{"compound": "Ni2AuZn", "space_group": "Cmmm", "method": "PET-OMat-S (machine-learned potential)", "compression modulus [GPa]": 155}